Calculated properties

NaCaAs (P4/nmm) / r²SCAN+rVV10 / highest vibration at Γ, without the longitudinal shift 244 cm⁻¹
Nd3Bi7 (Cmmm) / r²SCAN+rVV10 / energy of formation -0.66 eV/atom
SnIBr (Pnma) / HSE06 / computed least direct gap 2.98 eV
Na2LiAlH6 (Fm-3m) / r2SCAN / density 1.47 g/cm³ / energy above competing phases -10 meV/atom / cohesive energy 2.44 eV/atom; vs measured: density = 1.405 g/cm³
Ti3CdN (Pm-3m) / r2SCAN / largest atomic moment 0.25 μB / magnetisation 0.00 T / size of the spin polarisation at Fermi level 0.0 % / lead of parallel spins over the best other order -4.9 meV per magnetic atom
ReO2F (Imma) / vdW-DF-cx / density 6.98 g/cm³ / states at Fermi level 0.39 per eV per atom
RbAu2NbS4 (I222) / HSE06 / computed band gap 1.50 eV
Zn(SeCN)2 (I-4) / r²SCAN+rVV10 / density 3.28 g/cm³ / energy above competing phases 370 meV/atom / cohesive energy 4.46 eV/atom
LiSnP (R3m) / r2SCAN (remark: without LO-TO splitting) / top optical phonon 353 cm-1
VNiP (Pnma) / r2SCAN / density 6.79 g/cm³
SrSnN2 (I-42d) / r²SCAN+rVV10 / mean electron mass 0.26 m_e
MgGa2S4 (I-4) / HSE06 / computed band gap 3.97 eV